Simulation summary

Task: estimate the SevenNet-l3i5 (machine-learned potential) result for Ca₂MgNi₂O₆ (space group Amm2) (remark: doubtful: the cell and its end members may not have kept one structure).
Answer: mixing energy relative to Ca₃Ni₂O₆ and Mg₃Ni₂O₆ in the I4/mmm structure 3.170 meV per atom

Q: What does GGA-PBEsol give for Ca₃Mg₃Ni₄O₁₂ (space group Cmmm) (remark: doubtful: the cell and its end members may not have kept one structure)?
A: The mixing energy relative to Ca₃Ni₂O₆ and Mg₃Ni₂O₆ in the I4/mmm structure is 17.56 meV per atom.